reaction Al(acac)(CH3)2* → Al(CH3)2* + acac* on Al/Cu-terminated θ-CuAl2(101), acac: acetylacetonate by optB88-vdW//rev-vdW-DF2 (remark: this method puts whole depositions too far uphill) => surface reaction energy ΔE, each adsorbate in its own cell 0.45 eV
dissociation of Ir(acac)(CO)₂* into Ir(CO)₂* and acac* on the Ir(100) surface, acac: acetylacetonate by RPBE//rev-vdW-DF2 (remark: this method puts whole depositions too far uphill) => surface reaction energy ΔE, each adsorbate in its own cell -0.71 eV
cyclo[CH(O)CH₂CH₂CHCHCH₂CH₂CH]* + O* → cyclo[C(O)CH₂CH₂CHCHCH₂CH₂CH]* + OH* on Pt(111) by rev-vdW-DF2 (remark: not checked against measurements) => surface reaction energy ΔE, each adsorbate in its own cell -0.85 eV
the reaction Al(CH3)3Br* → Al(CH3)3* + Br* on Al-terminated D023-ZrAl3(110) by RPBE//rev-vdW-DF2 (remark: this method puts whole depositions too far uphill) => surface reaction energy ΔE, each adsorbate in its own cell -0.43 eV
Si₂H₆(a) → SiH₃SiH₂(a) + H(a) on Rh(211) precovered with 1.7 hexafluoroacetylacetonato ligands/nm², 1.78 nm² cell, hfac: hexafluoroacetylacetonate by r2SCAN+rVV10//rev-vdW-DF2 (remark: not checked against measurements; an adsorbed state may be short-lived; only a state on top of the layer, and a chemisorbed one may have been missed; it may split as it lands; the layer rearranges into a higher form than its reference, and a lower one may exist; an adsorbate has partly split; the layer has a lower arrangement that the search missed; the search may have missed a lower arrangement of the layer; the slab's lower magnetic state isn't used) => surface reaction energy ΔE, each adsorbate in its own cell -3.59 eV
the reaction Cu(cyclo[CH2CH2CHCHCH2CHCHCH])* → Cu* + cyclo[CH2CH2CHCHCH2CHCHCH]* on Al/Cu-terminated η2-CuAl(001) (axes b < c < a) by rev-vdW-DF2 (remark: this method puts whole depositions too far uphill) => surface reaction energy ΔE, each adsorbate in its own cell -0.08 eV
splitting of surface-bound CH₃OH into surface-bound CH₃O and H on the ruthenium (0001) surface already carrying 1.3 cyclopentadienyl ligands per square nanometer, surface cell area 1.59 nm² by optB88-vdW//rev-vdW-DF2 (remark: not checked against measurements) => surface reaction energy ΔE, each adsorbate in its own cell -0.63 eV
α-cristobalite SiO2(101) with 4.9 single silanols per nm², reaction La-O-H* + ZnEt2 → La-O-ZnEt* + C2H6 (next cycle's ligand exchange; following O-H* + LaCp3 → O-La(C5H5)2* + CpH and then O-La(C5H5)2* + H2O → O-La(C5H5)(OH)* + CpH and then O-La(C5H5)(OH)* + H2O → O-La(OH)2* + CpH; the grafted La is bonded to two O and two OH of the surface), 1.63 nm² cell by RPBE//r2SCAN+rVV10 (remark: not checked against measurements; the starting surface has a lower form) => overall reaction energy ΔE (isolated reactants → isolated products) -1.52 eV, energy of reaction with all products still adsorbed, relative to the isolated reactants -1.49 eV, desorption energy of the gas-phase product -0.03 eV
Al(N(CH₃)₂)Cl_ads → Al(N(CH₃)₂)_ads + Cl_ads on NiAl(100) (Al termination) by RPBE//rev-vdW-DF2 (remark: this method puts whole depositions too far uphill) => surface reaction energy ΔE, each adsorbate in its own cell 0.15 eV
SiClCH₃* → SiCH₃* + Cl* on the Si/Ti-terminated C54-TiSi₂(131) surface (lattice parameters a < b < c) by optB88-vdW//rev-vdW-DF2 (remark: not checked against measurements) => surface reaction energy ΔE, each adsorbate in its own cell -0.98 eV
bond-breaking step that turns adsorbed CH₂CCH into adsorbed CHCCH plus hydrogen adatom on Al/Ru-terminated RuAl(110) by optB88-vdW//rev-vdW-DF2 (remark: not checked against measurements) => surface reaction energy ΔE, each adsorbate in its own cell 0.26 eV
the reaction Ir(PF3)* → Ir* + PF3* on Si-terminated IrSi(011) (axes b < a < c) precovered with 16.5 Si per nm², 1.57 nm² cell by RPBE//rev-vdW-DF2 (remark: this method puts whole depositions too far uphill; the surface itself rearranges; the layer rearranges into a higher form than its reference, and a lower one may exist) => surface reaction energy ΔE, each adsorbate in its own cell 1.01 eV